vdW-DF2 gives pyridine adsorbed on bare W(110) (coverage 0.88 per nm², intact) a shortest bond length between an N atom of the adsorbate and an W atom of the surface of 2.17 Å.